DFT results

Within BEEF-vdW, Ca3Ni2Sn4 (C2/m) (remark: doubtful: it includes the strain energy of another functional's geometry) is found to have an energy of formation of -0.47 eV per atom.